Within transition-state theory on rev-vdW-DF2//r²SCAN+rVV10, the reaction O-H* + HfCp(NMe2)3 → O-Hf(C5H5)(NMe2)2* + HNMe2 (HfCp(NMe2)3 = (cyclopentadienyl)tris(dimethylamido)hafnium) on amorphous TiO2 with 4.1 OH per nm² (1.46 nm² cell, gas at 10 Pa) (remark: this method missed its lab check on sticking probabilities; an upper limit; no saddle was found; one patch of a glass that a learned potential made) is found to have a log10 of the reactive sticking coefficient at 250 °C of 0.0.
The reaction Mo(MeCp)(CO)2(NO) → O* + C8H7MoNO2* (Mo(MeCp)(CO)2(NO) = dicarbonyl(methylcyclopentadienyl)(nitrosyl)molybdenum) on pristine W(110) (1.13 nm² cell, gas at 10 Pa) was studied in transition-state theory on optB88-vdW//r²SCAN+rVV10 (remark: r2SCAN+rVV10 missed its lab check on sticking probabilities; an upper limit; no saddle was found), where its log10 of the reactive sticking coefficient at 250 °C equals 0.0.
the gas-phase reaction HN(CH3)2 + Si(OCH3)(OSiH3)3 → Si(OH)(OSiH3)3 + N(CH3)3 (second reactant: a molecular model of a methoxy group; surface modeled: silica) was studied in transition-state theory with Eckart tunneling on ωB97M-V//ωB97X-D3(BJ) (remark: not checked against measurements), where its log10 of the fraction of collisions leading to reaction at 100 °C (high-pressure limit) equals -41.6, its log10 of the fraction of collisions leading to reaction at 200 °C (high-pressure limit) equals -34.1, its log10 of the fraction of collisions leading to reaction at 300 °C (high-pressure limit) equals -29.1 and its log10 of the fraction of collisions leading to reaction at 400 °C (high-pressure limit) equals -25.6.
Within transition-state theory on rev-vdW-DF2//r²SCAN+rVV10, the reaction [C4H9S]* + MoOCl4 → Cl* + [C4H9S]MoOCl3 at a full inhibitor layer of butanethiol (bound by BuSH → C4H9S* + ½ H2; 5.6 per nm²) on bare (100) face of TiN (1.78 nm² cell, gas at 10 Pa) (remark: not checked against measurements; from a constrained structure, not a true saddle; the products lie above the transition state; the reference layer relaxed to a lower form; the top may be a constrained point on the way into the layer; with estimated vibrations) is found to have a log10 of the reactive sticking coefficient at 400 °C of -16.2.
Within transition-state theory with Eckart tunneling on ωB97M-V//ωB97X-D3(BJ), the gas-phase oxidative addition Ir(EtCp) + H2O → IrH(EtCp)(OH) (remark: this method missed its lab check on rates; needs a change of spin, so may be far slower; overstated, as the saddle lies below the reactants; may be far slower at low pressure; strong spin-orbit coupling is left out) is found to have a log10 of the per-collision reaction probability for the singlet pathway at 100 °C in the high-pressure limit of 0.0, a log10 of the per-collision reaction probability for the singlet pathway at 200 °C in the high-pressure limit of -0.2, a log10 of the per-collision reaction probability for the singlet pathway at 300 °C in the high-pressure limit of -0.8 and a log10 of the per-collision reaction probability for the singlet pathway at 400 °C in the high-pressure limit of -1.3.
The reaction [C4H9O3P]H* + Hf(OtBu)4 → [C4H9O3P]Hf(OtBu)3* + tBuOH (Hf(OtBu)4 = tetrakis(tert-butoxo)hafnium) at a full inhibitor layer of butylphosphonic acid (bound by BuPO3H2 + OH* → PC4H10O3* + H2O; 3.4 per nm²), less one molecule per cell, on non-crystalline SiO2 with 4.1 surface OH groups per square nanometer (1.45 nm² cell, gas at 10 Pa) was studied in transition-state theory on rev-vdW-DF2//r²SCAN+rVV10 (remark: not checked against measurements; an upper limit; one patch of a glass that a learned potential made; the slab has a lower form; with estimated vibrations), where its log10 of the reactive sticking coefficient at 250 °C equals 0.0.
Within transition-state theory with Eckart tunneling on ωB97M-V//ωB97X-D3(BJ), the gas-phase reaction HfCpCl3 + Si(NH2)(OSiH3)3 → Hf(NH2)Cl3 + Si(OSiH3)3(cyclo[CHCHCHCHCH]) (second reactant: a molecular model of an amino group on oxide; surface modeled: silicon oxynitride) (remark: not checked against measurements; another of the model's groups binds in the highest saddle, which may lie too low) is found to have a log10 of the fraction of collisions leading to reaction at 100 °C (high-pressure limit) of -23.9, a log10 of the fraction of collisions leading to reaction at 200 °C (high-pressure limit) of -20.8, a log10 of the fraction of collisions leading to reaction at 300 °C (high-pressure limit) of -18.8 and a log10 of the fraction of collisions leading to reaction at 400 °C (high-pressure limit) of -17.3.
Within transition-state theory with Eckart tunneling on ωB97M-V//ωB97X-D3(BJ), the gas-phase reaction Hf(MeCp)2(CH3)2 + cyclo[NHSiH2NHSiH2] → Hf(cyclo[NSiH2NHSiH2])(MeCp)(CH3)2 + MeCpH (second reactant: a molecular model of a silazane ring of two Si; surface modeled: silicon nitride; MeCpH: 1-methylcyclopentadiene) (remark: not checked against measurements; a structure keeps a stray imaginary mode) is found to have a log10 of the fraction of collisions leading to reaction at 100 °C (high-pressure limit) of -23.1, a log10 of the fraction of collisions leading to reaction at 200 °C (high-pressure limit) of -19.6, a log10 of the fraction of collisions leading to reaction at 300 °C (high-pressure limit) of -17.3 and a log10 of the fraction of collisions leading to reaction at 400 °C (high-pressure limit) of -15.6.
The reaction N-H* + PCl3 → N-PCl2* + HCl on a-Si3N4 with an areal density of 4.3 per nm² for NH2 and 4.3 per nm² for NH (1.16 nm² cell, gas at 10 Pa) was studied in transition-state theory on rev-vdW-DF2//r²SCAN+rVV10 (remark: this method missed its lab check on sticking probabilities; its edge-sharing tetrahedra may be unusually reactive; one patch of a glass that a learned potential made; the slab has a lower form), where its log10 of the reactive sticking coefficient at 250 °C equals -0.3.
The reaction OH* + MeSH → SMe* + H2O (MeSH = methanethiol) on non-crystalline Al2O3 with 7.2 surface OH groups per square nanometer (1.11 nm² cell, gas at 10 Pa) was studied in transition-state theory on rev-vdW-DF2//r²SCAN+rVV10 (remark: this method missed its lab check on sticking probabilities; no saddle was found; one patch of a glass that a learned potential made; the slab has a lower form), where its log10 of the reactive sticking coefficient at 250 °C equals -9.8.
the gas-phase insertion WH2Cp2 + SiCl2 → WH(SiHCl2)Cp2 was studied in transition-state theory with Eckart tunneling on ωB97M-V//ωB97X-D3(BJ) (remark: this method missed its lab check on rates; may be far slower at low pressure), where its log10 of the fraction of collisions leading to reaction at 100 °C (high-pressure limit) equals -11.6, its log10 of the fraction of collisions leading to reaction at 200 °C (high-pressure limit) equals -10.4, its log10 of the fraction of collisions leading to reaction at 300 °C (high-pressure limit) equals -9.6 and its log10 of the fraction of collisions leading to reaction at 400 °C (high-pressure limit) equals -9.0.
the gas-phase ligand exchange Pt(MeCp)(CH3)3 + BCl3 → Pt(MeCp)(CH3)2Cl + BCl2CH3 was studied in transition-state theory with Eckart tunneling on ωB97M-V//ωB97X-D3(BJ) (remark: not checked against measurements; part of the path wasn't followed, so the barrier may be higher), where its log10 of the fraction of collisions leading to reaction at 100 °C (high-pressure limit) equals -16.4, its log10 of the fraction of collisions leading to reaction at 200 °C (high-pressure limit) equals -14.4, its log10 of the fraction of collisions leading to reaction at 300 °C (high-pressure limit) equals -13.0 and its log10 of the fraction of collisions leading to reaction at 400 °C (high-pressure limit) equals -12.1.
the gas-phase reaction Ru(EtCp)(dmpd) + Si(NH2)4 → Ru(NHSi(NH2)3)(EtCp) + Hdmpd (second reactant: a molecular model of an amino group; surface modeled: silicon nitride; Hdmpd: 2,4-dimethyl-1,3-pentadiene, dmpd: 2,4-dimethylpentadienyl) was studied in transition-state theory with Eckart tunneling on ωB97M-V//ωB97X-D3(BJ) (remark: not checked against measurements), where its log10 of the fraction of collisions leading to reaction at 100 °C (high-pressure limit) equals -21.7, its log10 of the fraction of collisions leading to reaction at 200 °C (high-pressure limit) equals -18.5, its log10 of the fraction of collisions leading to reaction at 300 °C (high-pressure limit) equals -16.4 and its log10 of the fraction of collisions leading to reaction at 400 °C (high-pressure limit) equals -14.9.
the gas-phase abstraction Zn(CH3)2 + H → Zn(CH2)(CH3) + H2 was studied in transition-state theory with Eckart tunneling on ωB97M-V//ωB97X-D3(BJ), where its log10 of the fraction of collisions leading to reaction at 100 °C (high-pressure limit) equals -6.4, its log10 of the fraction of collisions leading to reaction at 200 °C (high-pressure limit) equals -5.5, its log10 of the fraction of collisions leading to reaction at 300 °C (high-pressure limit) equals -4.9 and its log10 of the fraction of collisions leading to reaction at 400 °C (high-pressure limit) equals -4.4.
Within transition-state theory with Eckart tunneling on ωB97M-V//ωB97X-D3(BJ), the gas-phase oxygen transfer MoCp2 + N2O → MoOCp2 + N2 (remark: this method missed its lab check on rates; spin-contaminated; needs a change of spin, so may be far slower; overstated, as the saddle lies below the reactants) is found to have a log10 of the per-collision reaction probability for the singlet pathway at 100 °C in the high-pressure limit of -1.0, a log10 of the per-collision reaction probability for the singlet pathway at 200 °C in the high-pressure limit of -1.9, a log10 of the per-collision reaction probability for the singlet pathway at 300 °C in the high-pressure limit of -2.5 and a log10 of the per-collision reaction probability for the singlet pathway at 400 °C in the high-pressure limit of -2.8.
the gas-phase reaction HCl + cyclo[OSiH2OSiH2OSiH2OSiH2] → HOSiH2OSiH2OSiH2OSiH2Cl (second reactant: a molecular model of a siloxane ring of four Si; surface modeled: silica) was studied in transition-state theory with Eckart tunneling on ωB97M-V//ωB97X-D3(BJ) (remark: not checked against measurements; part of the path wasn't followed, so the barrier may be higher), where its log10 of the fraction of collisions leading to reaction at 100 °C (high-pressure limit) equals -15.6, its log10 of the fraction of collisions leading to reaction at 200 °C (high-pressure limit) equals -13.1, its log10 of the fraction of collisions leading to reaction at 300 °C (high-pressure limit) equals -11.5 and its log10 of the fraction of collisions leading to reaction at 400 °C (high-pressure limit) equals -10.3.